First-principles data

Calculations on Ca$_4$SbCl$_5$ (C2/m) with hybrid DFT (HSE06) yield a calculated minimum direct band gap of 1.89 eV.

With DFT (r2SCAN), we obtain for the zinc indium oxide Zn$_4$In$_2$O$_7$ (P6$_3$/mmc) a calculated minimum direct band gap of 1.13 eV.

With hybrid DFT (HSE06), we obtain for the barium palladium sulfide BaPdS$_2$ (Cmcm) a calculated minimum direct band gap of 1.31 eV.

As measured, ZnSiAs2 (I-42d) has a smallest direct gap of 2.13 eV (300 K, A transition, electroreflectance). With DFT (r2SCAN), we obtain for zinc silicon arsenide (Pna2$_1$) a calculated minimum direct band gap of 1.49 eV.